amorphous InGaZnO4, O atom (bonded to 2 In and 2 Ga at 1.89 to 2.31 Å), defect-free, quenched sample 2
functional: LAK on r2SCAN geometries
remark: such values missed their lab check; a learned potential made the glass
¹⁷O quadrupole coupling C_Q (eQV_zz/h): -2.24 MHz